Compound & Space group & Case & Method & Remark & Electron effective mass [mₑ] \\
\hline
tetragonal Pb$_{4}$ZnS$_{5}$ & I4, no. 79 & constrained to the Pb$_{4}$CdS$_{5}$ lattice & GGA-PBEsol & - & 0.25 \\
LiLuS2 & R-3m & -3% biaxial strain in the (0001) plane & SCAN & - & 0.42 \\
hexagonal RbTe & P$\bar{6}$2m, no. 189 & under 0.5 GPa & GGA-PBEsol & doubtful: the gap is so narrow that the bands may be inverted & 0.20 \\
monoclinic Sr$_{3}$Ga$_{2}$As$_{4}$ & C2/c, no. 15 & ε$_{biax}$ = -0.8% in the (100) plane & GGA-PBEsol & - & 0.29 \\
monoclinic Na$_{4}$Ba$_{2}$SrCaBi$_{4}$ & C2/m, no. 12 & - & r²SCAN & doubtful & 0.32 \\
tetragonal BiSeO & I4/mmm, no. 139 & - & mBEEF & - & 0.34 \\
tetragonal CsRbK$_{2}$Sr$_{4}$Bi$_{4}$ & I4mm, no. 107 & ε$_{biax}$ = -1.6% in the (001) plane & r²SCAN & - & 0.19 \\
orthorhombic SiClF$_{3}$ & Cmc2$_{1}$, no. 36 & under 3 GPa & HSE06+D3 & - & 0.54 \\
cubic Sr$_{2}$HfPtO$_{6}$ & Fm$\bar{3}$m, no. 225 & - & WC & doubtful & 0.47 \\
orthorhombic Mg$_{3}$P$_{2}$O$_{8}$ & Cmce, no. 64 & constrained to the Mg$_{3}$V$_{2}$O$_{8}$ lattice & r²SCAN & - & 0.42 \\
SrSiO3 & Pm-3m & -1% biaxial strain in the (001) plane & rSCAN & - & 0.34 \\
In2GaAlSb4 & R3m & - & LAK & doubtful: the gap is so narrow that the bands may be inverted & 0.04 \\